Simulation summary

Crystal	Symmetry	Method	Remark	Sc s contribution to the projected density of states at the Fermi level [%]	Sc p-state weight in the summed PDOS at E<sub>F</sub> [%]	PDOS_Sc-d(E<sub>F</sub>)/ΣPDOS(E<sub>F</sub>) [%]	Ge p-state weight in the summed PDOS at E<sub>F</sub> [%]	PDOS_Ge-d(E<sub>F</sub>)/ΣPDOS(E<sub>F</sub>) [%]
orthorhombic scandium monogermanide	Cmcm	DFT (r2SCAN)	not checked against measurements	1	2	75	20	1